Calculated properties

formula, space group, method, formation enthalpy [eV atom⁻¹]
ZnSCl2, P1, r2SCAN, -1.02
ThPa2Te9, Pbcn, optB86b-vdW, -0.81
SrLa3Cr2Ru2O12, P1, r2SCAN, -2.70
Cs2NaGdH4F2, I4/mmm, r2SCAN+rVV10, -1.45
Ba2NdFeO6, Fm-3m, r2SCAN+U, -2.63
BaTa6Re4As4, P4/mmm, r2SCAN+rVV10, -0.51
Mn2Ir3Ga, P4/mmm, r2SCAN, -0.44
Zr5Ge3Te, Aea2, r2SCAN, -0.91